VNb2S6 (Cm, no. 8) / PET-OMat-S (machine-learned potential) (remark: doubtful: it includes the strain energy of another functional's geometry) / energy of mixing from NbS2 and VS2 in the R3m structure 17.73 meV/atom
AuYSrSe3 (P21/m, no. 11) / r2SCAN / formation energy -1.71 eV per atom
CuHf2Ge2(010) (C2/m, no. 12), thickness t = 7.6 Å / HSE06 / density of states within about 0.2 eV of the Fermi level 0.495 states/eV per atom
CaInClBr2 (Cmcm), (100) surface, 8.5 Å film / PET-OMAD-S (machine-learned potential) / surface energy 0.28 J/m²
GaCuTa4 (P4/mcc, no. 124), titanium-on-tantalum substitution (TiTa), 1 in every 16 substituted / HSE06 / density of states within about 0.4 eV of the Fermi level 0.552 states/eV per atom
Al4Mo9Nb3 (P-4m2, no. 115), neutral molybdenum vacancy (VMo) (site 3 of 3), 32-atom simulation cell / PBEsol / density of states within about 0.4 eV of the Fermi level 0.685 states/eV per atom
HgIn9Ti4 (Pm, no. 6), near configuration / PBEsol (remark: doubtful: the average over energy may be far from the value at the Fermi level itself, and can even change the other way) / density of states within about 0.4 eV of the Fermi level 0.714 states/eV per atom
Ca3HfPd4 (P4/mmm), Zr substituting for Hf, 1 in 4 / HSE06 (remark: doubtful) / density of states within about 0.4 eV of the Fermi level 0.411 states/eV per atom